## a shorted capacitor of polar (Pca21) Hf0.5Zr0.5O2 (001) between Ti-ended TiN(111) electrodes, 8 cation planes thick, ordered alloy, rock-salt TiN strained to fit the film, abrupt single-domain model, polarization counted from cubic fluorite, polarized from bottom to top, with one added O atom between cation planes 5 and 6 from the bottom, one per 79 Å², neutral cell, planes counted from the interface that the polarization points away from
r2SCAN+rVV10 results
remark: not checked against measurements; the added atom left the layer that it was put in; the film became distorted at an interface
defect-induced band shift relative to the Fermi level in cation plane 1: 0.00 eV
defect-induced band shift relative to the Fermi level in cation plane 2: 0.03 eV
defect-induced band shift relative to the Fermi level in cation plane 3: 0.05 eV
defect-induced band shift relative to the Fermi level in cation plane 4: 0.06 eV
defect-induced band shift relative to the Fermi level in cation plane 5: 0.05 eV
defect-induced band shift relative to the Fermi level in cation plane 6: -0.02 eV